{"formula": "surface reaction Al(N(CH3)2)F(ads) → Al(N(CH3)2)(ads) + F(ads) on RuAl(100) with Al termination", "xc": "harmonic transition-state theory on r2SCAN+rVV10//rev-vdW-DF2", "remark": "the same calculation in rev-vdW-DF2 missed its lab check on barriers", "log10 of the forward rate constant in s⁻¹ (200 °C)": 3.1, "log10 of the forward rate constant in s⁻¹ (300 °C)": 4.9, "log10 of the forward rate constant in s⁻¹ (400 °C)": 6.1, "log10 of the backward rate constant in s⁻¹ (300 °C, per site at unit coverages)": 8.8}
{"formula": "elementary step cyclo[C(CHCH3)CHCH(O)CHCH]* → cyclo[C(CCH3)CHCH(O)CHCH]* + H* on the Ru(10-11) surface", "xc": "harmonic transition-state theory on optB88-vdW//rev-vdW-DF2", "remark": "the same calculation in rev-vdW-DF2 missed its lab check on barriers", "log10 of the forward rate constant in s⁻¹ (200 °C)": 9.4, "log10 of the forward rate constant in s⁻¹ (300 °C)": 10.0, "log10 of the forward rate constant in s⁻¹ (400 °C)": 10.5, "log10 of the backward rate constant in s⁻¹ (300 °C, per site at unit coverages)": 7.6}
{"formula": "PF2(ads) → PF(ads) + F(ads) on Si-terminated IrSi(011) (axes b < a < c)", "xc": "harmonic transition-state theory on RPBE//rev-vdW-DF2", "log10 of the forward rate constant in s⁻¹ (200 °C)": 8.3, "log10 of the forward rate constant in s⁻¹ (300 °C)": 9.1, "log10 of the forward rate constant in s⁻¹ (400 °C)": 9.6, "log10 of the backward rate constant in s⁻¹ (300 °C, per site at unit coverages)": 0.2}
{"formula": "Cl atom transfer from adsorbed SiBr3Cl to the Si-terminated NbSi2(10-12) surface, leaving SiBr3*", "xc": "harmonic transition-state theory on optB88-vdW//rev-vdW-DF2", "remark": "the same calculation in rev-vdW-DF2 missed its lab check on barriers; the path may rise further; only an estimate, as no saddle converged", "log10 of the forward rate constant in s⁻¹ (200 °C)": 7.7, "log10 of the forward rate constant in s⁻¹ (300 °C)": 8.5, "log10 of the forward rate constant in s⁻¹ (400 °C)": 9.1, "log10 of the backward rate constant in s⁻¹ (300 °C, per site at unit coverages)": -2.6, "log10 of the reaction probability per collision from the gas (300 °C)": -3.5}
{"formula": "the reaction Ta(NH3)Br2* → Ta(HBr)(NH2)Br* on N-terminated ε-TaN(10-11)", "xc": "harmonic transition-state theory on RPBE//rev-vdW-DF2", "remark": "a lower path, on which other bonds change too, may exist; the barrier may be too low, as DFT didn't follow the whole path", "log10 of the forward rate constant in s⁻¹ (200 °C)": -6.6, "log10 of the forward rate constant in s⁻¹ (300 °C)": -3.3, "log10 of the forward rate constant in s⁻¹ (400 °C)": -1.0, "log10 of the backward rate constant in s⁻¹ (300 °C)": 6.6}
{"formula": "loss of one H atom from adsorbed BH3 to the Mo(110) surface, leaving BH2* and H*, at a fluorine precoverage of 10.7 atoms per nm²", "case": "A = 1.12 nm²", "xc": "harmonic transition-state theory on RPBE//rev-vdW-DF2", "remark": "the layer rearranges into a higher form than its reference, and a lower one may exist; the layer has a lower arrangement that the search missed", "log10 of the forward rate constant in s⁻¹ (200 °C)": 11.8, "log10 of the forward rate constant in s⁻¹ (300 °C)": 12.1, "log10 of the forward rate constant in s⁻¹ (400 °C)": 12.2, "log10 of the backward rate constant in s⁻¹ (300 °C, per site at unit coverages)": 8.7}
{"formula": "loss of one F atom from adsorbed WOF4 to the surface, forming WOF3* and F*, on Si-terminated WSi2(112) in the tetragonal phase", "xc": "harmonic transition-state theory on rev-vdW-DF2", "remark": "this method missed its lab check on barriers; the saddle is mainly another motion than the bond's breaking", "log10 of the forward rate constant in s⁻¹ (200 °C)": 12.1, "log10 of the forward rate constant in s⁻¹ (300 °C)": 12.1, "log10 of the forward rate constant in s⁻¹ (400 °C)": 12.1, "log10 of the backward rate constant in s⁻¹ (300 °C, per site at unit coverages)": -7.9, "log10 of the reaction probability per collision from the gas (300 °C)": -0.1}
{"formula": "bond-breaking step that turns adsorbed CHNH into adsorbed CNH plus hydrogen adatom on N/Ti-terminated TiN(100)", "xc": "harmonic transition-state theory on optB88-vdW//rev-vdW-DF2", "remark": "the same calculation in rev-vdW-DF2 missed its lab check on barriers", "log10 of the forward rate constant in s⁻¹ (200 °C)": -1.7, "log10 of the forward rate constant in s⁻¹ (300 °C)": 0.8, "log10 of the forward rate constant in s⁻¹ (400 °C)": 2.6, "log10 of the backward rate constant in s⁻¹ (300 °C, per site at unit coverages)": 10.8}
{"formula": "Rh(cyclo-CCHCHCHCH)(CO)2* → Rh(CO)2* + cyclo-CCHCHCHCH* on Rh(111)", "xc": "harmonic transition-state theory on r2SCAN+rVV10//rev-vdW-DF2", "remark": "the same calculation in rev-vdW-DF2 missed its lab check on barriers; a ligand is bound by another atom than usual; the saddle has no imaginary mode on a rigid slab; the slab's lower magnetic state isn't used", "log10 of the forward rate constant in s⁻¹ (200 °C)": 4.6, "log10 of the forward rate constant in s⁻¹ (300 °C)": 6.0, "log10 of the forward rate constant in s⁻¹ (400 °C)": 7.0}
{"formula": "bond-breaking step that turns adsorbed SiHF2 into adsorbed SiF2 plus hydrogen adatom on Co/Si-terminated CoSi(100)", "xc": "harmonic transition-state theory on RPBE//rev-vdW-DF2", "remark": "a stray imaginary mode, so a lower structure may lie near; no saddle was found on the path", "log10 of the forward rate constant in s⁻¹ (200 °C)": 12.8, "log10 of the forward rate constant in s⁻¹ (300 °C)": 13.1, "log10 of the forward rate constant in s⁻¹ (400 °C)": 13.1, "log10 of the backward rate constant in s⁻¹ (300 °C, per site at unit coverages)": 12.6}
{"formula": "the reaction Mo(NH3)* → Mo(NH2)* + H* on Mo/N-terminated β-Mo2N(001)", "xc": "harmonic transition-state theory on rev-vdW-DF2", "remark": "this method missed its lab check on barriers; the barrier may be too low, as DFT didn't follow the whole path", "log10 of the forward rate constant in s⁻¹ (200 °C)": 5.3, "log10 of the forward rate constant in s⁻¹ (300 °C)": 6.4, "log10 of the forward rate constant in s⁻¹ (400 °C)": 7.3, "log10 of the backward rate constant in s⁻¹ (300 °C, per site at unit coverages)": 1.8}
{"formula": "bond-breaking step that turns adsorbed CH2NC(CH3)NCH into adsorbed CHNC(CH3)NCH plus hydrogen adatom on Al/Co-terminated CoAl(110)", "xc": "harmonic transition-state theory on RPBE//rev-vdW-DF2", "log10 of the forward rate constant in s⁻¹ (200 °C)": 10.6, "log10 of the forward rate constant in s⁻¹ (300 °C)": 11.1, "log10 of the forward rate constant in s⁻¹ (400 °C)": 11.4, "log10 of the backward rate constant in s⁻¹ (300 °C, per site at unit coverages)": 7.2}